hexagonal Pd₂RuSc₆ in P-62m, no. 189 / PBE / density: 5.25 g/cm³ / energy above competing phases: 43 meV/atom / cohesive energy: 4.87 eV/atom / states at Fermi level: 1.63 per eV per atom